tetragonal Fe₅Pt₄Ni₄ (I4/m, #87), at 8 GPa
functional: BEEF-vdW
net magnetic moment μ: 1.35 μ_B/atom

rhombohedral SrSc₂FeO₆ (R3̄, #148)
functional: HSE
net magnetic moment μ: 0.20 μ_B/atom

orthorhombic GdCoAl₂ (Cmmm, #65)
functional: optPBE-vdW
net magnetic moment μ: 1.78 μ_B/atom

wolframite-type NiMoO₄, spins up-up-down
functional: DFT-LDA
net magnetic moment μ: 0.10 μ_B/atom